- nickel monosilicide (NiSi) (Pnma, no. 62), neutral silicon monovacancy (VSi), Δμ_Si = 0 relative to the pure element: PBEsol on rescaled r2SCAN geometries (remark: not checked against measurements) energy of formation 2.12 eV
- the reaction Ir(MeCp)(chd)(g) + 15/2 H2(g) → Ir(s) + C6H6(g) + 6 CH4(g), chd: 1,3-cyclohexadiene: rev-vdW-DF2 (remark: this method missed its lab check, putting depositions too far uphill) reaction energy (electronic) -7.21 eV, ΔG at 200 °C with each gas at 1 bar -5.76 eV, ΔG at 300 °C with each gas at 1 bar -5.68 eV, ΔG at 400 °C with each gas at 1 bar -5.56 eV
- lone Ag atom on a substrate-free pristine 1T-HfS2 single layer: r2SCAN+rVV10 (remark: not checked against measurements; may not be converged) barrier to cross the sheet from its landing position 3.38 eV
- reaction Ta(N(CH3)2)* → Ta* + N(CH3)2* on N-terminated ε-TaN(10-11): rev-vdW-DF2 (remark: this method puts whole depositions too far uphill) energy of reaction with all species adsorbed separately 0.39 eV